Computed values

A neutral Li vacancy in layered LiMoO2 (No. 166) (cell size N_atoms = 28) was studied in DFT-r2SCAN (remark: doubtful: a reported test of magnetic order or of stability may not show what is said of it), where its density of states within about 0.4 eV of the Fermi energy equals 0.338 states/eV per atom.
The (100) face of hafnium tungsten sulfide HfWS4 (No. 4) (11.3-Å-thick slab) was studied in DFT-r2SCAN, where its VBM depth below vacuum equals 4.99 eV.
the hafnium tantalum nickel silicide HfTaNiSi2 (No. 12) was studied in DFT-r2SCAN, where its lattice parameter a equals 9.448 Å, its b equals 3.814 Å, its unit cell dimension c equals 9.232 Å, its calculated density equals 10.74 g/cc, its average nearest-neighbor distance equals 2.402 Å and its β (conventional cell) equals 118.2 degrees.
GeSi3C3Sn (P3m1) was studied in DFT-r2SCAN, where its lattice parameter a equals 3.380 Å and its unit cell dimension c equals 22.77 Å.
Within DFT-PBEsol, a neutral Ca-on-Mg antisite in Ca-Mg-Zn compound Ca2MgZn3 (No. 166) (pure-element reservoirs, 24-atom supercell) is found to have a formation energy E_f of 0.77 eV.
A Hf-on-Ti substitution in silver copper titanium sulfide Ag2Cu2TiS4 (No. 121) (on 1 of 4 sublattice sites) was studied in WC, where its calculated largest energy gap near the Fermi level equals 1.259 eV and its calculated E_LUMO − E_HOMO equals 1.259 eV.
Within DFT-r2SCAN, a neutral P-on-Ga antisite (site 4 of 5) in Al1 Ga5 P1 Sb5 (No. 1) (pure-element reservoirs, 24-atom supercell) (remark: doubtful) is found to have a formation energy E_f of 1.99 eV.
MnNi5 (Cmmm) was studied in DFT-r2SCAN, where its average volume per atom equals 11.0 A^3/atom.